First-principles data

Within RS-DDH, Cs2AlGaC4O12 in P-1 (-2% uniaxial strain along [100]) is found to have a calculated band gap E_g of 7.9 eV. CaRhCoP2 in I-4m2, No. 119 (under biaxial strain of -0.75% in the (100) plane) was studied in N12, where its calculated band gap E_g equals 0.0 eV.